{"formula": "Tl3H2F", "sg": "I4/mmm", "xc": "DFT-r2SCAN", "lowest zone-center optical phonon frequency (negative if imaginary) [cm⁻¹]": -440.2}
{"formula": "LiRuF6", "sg": "P312", "xc": "DFT-PBEsol", "lowest zone-center optical phonon frequency (negative if imaginary) [cm⁻¹]": 115.1}
{"formula": "MgCd2Be2Te5", "sg": "I-4m2", "case": "+3.38% shear strain between [001] and [110]", "xc": "DFT-r2SCAN", "lowest zone-center optical phonon frequency (negative if imaginary) [cm⁻¹]": 31.48, "average high-frequency dielectric constant": 6.731, "directionally averaged long-wavelength refractive index": 2.594}
{"formula": "aluminum nitride", "sg": "R3m", "xc": "DFT-PBEsol", "lowest zone-center optical phonon frequency (negative if imaginary) [cm⁻¹]": 136.2, "average κ_L at room temperature [W/m-K]": 203.3, "lattice thermal conductivity κ_⊥ (normal to c) at room temperature [W/m-K]": 225.8, "c-axis component of the lattice thermal conductivity tensor at room temperature [W/m-K]": 158.4, "directionally averaged lattice thermal conductivity at room temperature without isotope scattering [W/m-K]": 203.6, "lab value": "AlN (P63mc): thermal conductivity = 285 W/(m K) (300 K), thermal conductivity = 2.5 W/(cm K) (single crystal, 300 K, grown by sublimation); AlN (phase not stated): thermal conductivity = 181 W/(m K) (ceramic, sintered with 8% YF3, yttrium aluminate second phase)"}